Calculated properties

Hf1 O6 Ti2 (Cm, #8), neutral O interstitial, 36-atom supercell
functional: DD-RSH-CAM
calculated largest spacing between adjacent energy levels near the Fermi level: 5.051 eV
calculated HOMO-LUMO gap: 5.051 eV

Hf1 Sc1 Zn2 (P4/mmm, #123)
functional: r2SCAN meta-GGA
lattice constant a: 3.272 Å
cell parameter along the c axis: 6.723 Å

Bi1 In10 Sn4 (I4/m, #87), neutral In vacancy defect (10-fold site), 30-atom supercell
functional: r2SCAN meta-GGA
remark: doubtful
near-Fermi-level density of states (DOS, window half-width ≈ 0.4 eV): 0.374 states/eV per atom

NiAs-type AlP (P63/mmc), neutral Al-on-P antisite, 72-atom cell, P-rich
functional: AM05
remark: doubtful: it includes the strain energy of another functional's geometry
defect formation enthalpy ΔHf: 2.85 eV

Ti6MoCu (I4/mmm), neutral Mo vacancy, 32-atom cell
functional: r2SCAN meta-GGA
near-Fermi-level density of states (DOS, window half-width ≈ 0.4 eV): 1.268 states/eV per atom

Hf2Fe3Pt (P63/mmc), Ni substituting for Fe, 1 in 18
functional: MACE-MPA-0 (machine-learned potential)
substitutional energy: -0.14 eV

In1 O4 V1 (I4_1/a, #88)
functional: r2SCAN meta-GGA
formation enthalpy: -2.26 eV per atom

Ge6SiC (R3m), (11-20) surface, 9.5 Å film
functional: r²SCAN+SOC
remark: doubtful: it includes the strain energy of another functional's geometry
surface energy: 0.87 J/m2